Computed values

formula, functional, result
bimetallic Rh-on-Ru(0001) system at an imposed strain ε = −2%, RPBE, lowest second-layer exchange energy 0.37 eV; upward shift of OH from the scaling line -0.02 eV
"Ag(111), 300 °C, 100 Pa", VASP (RPBE), lowest second-layer exchange energy 0.00 eV; O + H activation energy Ea 0.61 eV; barrier for the reaction of OH with atomic hydrogen 0.52 eV